Formula  Space group  Case  Method  Remark  Voronoi atomic spin population ρ [electrons]
ZrSiO4  #141  complex of silicon-site aluminum and oxygen-site fluorine (Al_Si–F_O), charge -1, spin 1/2, about Cs symmetry, nucleus: F with 1 Al at 1.74 Å and 2 Zr at 2.25 to 2.36 Å, part of the defect, 2.25 Å from the atom with the most spin  r²SCAN on HSE06 geometries  -  0.034
diamond cubic Si  -  complex of substitutional gold and chromium at an interstitial site (Au_Si–Cr_i), charge -1, spin 2, about Cs symmetry, nucleus: Si with 4 Si at 2.32 to 2.42 Å and 1 Cr at 2.51 Å, 2.51 Å from the atom with the most spin  PBEsol on HSE06 geometries  not a gapped ground state in this method; sensitive to the k-mesh  0.106
monoclinic HfO2  -  complex of hafnium-site barium and hafnium-site tungsten (Ba_Hf–W_Hf), charge -1, spin 1/2, about C1 symmetry, nucleus: Hf with 7 O at 2.04 to 2.30 Å, 3.4 Å from the atom with the most spin  r²SCAN on HSE06 geometries  -  0.007
hexagonal La2O3  P-3m1  N on O's site next to Si on La's site, charge -1, spin 1/2, on the O site with 4 La at a mean 2.39 Å, about C1 symmetry, nucleus: Si with 3 O at 1.67 to 1.71 Å, 1 N at 1.70 Å and 1 La at 3.16 Å, part of the defect, 3.92 Å from the atom with the most spin  DD-PBE0 on HSE06 geometries  this charge is never the stable one; the cell is far too small for this state  0.004